| compound | space group | expt. | method | formation energy [eV/atom] |
|---|---|---|---|---|
| RuCoZrSi₂ | I-4m2 | - | DFT (r2SCAN) | -0.77 |
| Cu₂TiMg | Fm-3m | - | DFT (r2SCAN) | -0.08 |
| cubic KCdF3 | Pm-3m | - | DFT (r2SCAN) | -2.68 |
| IrRuY₄ | P2₁/c | - | DFT (r2SCAN) | -0.49 |
| PbCdZnCl6 | P-31c | - | r2SCAN+rVV10 | -1.40 |
| LaYPd5Ge2 | P4/mmm | - | DFT (r2SCAN) | -0.82 |
| Cr₂YCaO₈ | F222 | - | r2SCAN+U | -2.60 |
| AuMgSc₂ | P4/mmm | - | DFT (r2SCAN) | -0.46 |
| Au₃Pd₃Zr₂ | R32 | - | DFT (r2SCAN) | -0.67 |
| Nb3Mo4 | I4/mmm | - | DFT (r2SCAN) | -0.13 |
| Ni7Si8 | P2/m | - | DFT (r2SCAN) | -0.40 |
| AlLuO₃ | I4/mcm | - | DFT (r2SCAN) | -3.52 |
| InMnKBr₄ | P2₁/m | - | r2SCAN+U+rVV10 | -1.27 |
| EuRh2Ga8 | Pbam | - | DFT (r2SCAN) | -0.55 |
| SnIn₄Ag₂ | Cm | - | DFT (r2SCAN) | 0.06 |
| Tm₂O₃ | Ia-3 | formation enthalpy = -1888.7 kJ/mol (cubic, 298 K) | DFT (r2SCAN) | -4.01 |
| Y2HfZrP4 | P2/m | - | DFT (r2SCAN) | -1.67 |
| Al₅PdCa | P4/mmm | - | DFT (r2SCAN) | -0.40 |
| IrSi₃P₂ | P1 | - | DFT (r2SCAN) | -0.43 |
| Y₂CeRb₃Te₆ | C2/m | - | r2SCAN+rVV10 | -1.66 |
| SrAg3Pd4O12 | Im-3 | - | DFT (r2SCAN) | -0.68 |
| La₃SbO₃ | C2/m | - | DFT (r2SCAN) | -3.09 |
| RhMgTe | F-43m | - | DFT (r2SCAN) | -0.60 |
| Cr₂S₃ | P-3 | Cr2S3 (phase not stated): formation enthalpy = -110 kcal/mol (298 K) | DFT (r2SCAN) | -1.04 |
| Am₂Ca₃Sb₃O₁₄ | C2/m | - | DFT (r2SCAN) | -2.58 |
| MnGeO | P1 | - | DFT (r2SCAN) | -0.99 |
| V₂FeNaO₇ | C2 | - | r2SCAN+U | -2.22 |
| IrKRbF₆ | P312 | - | DFT (r2SCAN) | -2.37 |
| Na8GeP4 | Fd-3m | - | DFT (r2SCAN) | -0.49 |
| Ga₃Pt₄MnSr₂ | P-4m2 | - | DFT (r2SCAN) | -0.89 |
| MoTa₃Ti | Cm | - | DFT (r2SCAN) | -0.04 |
| CsKPH | P3m1 | - | r2SCAN+rVV10 | -0.42 |